Compound  Symmetry  Functional  Formation energy [eV/atom]
In2AlGaPAs3  R3m  MACE-MPA-0 (machine-learned potential)  -0.30